Calculated properties

Calculations on tetragonal Co8Ag (space group I4/mmm) with SOGGA yield a net moment of 1.42 μB per atom.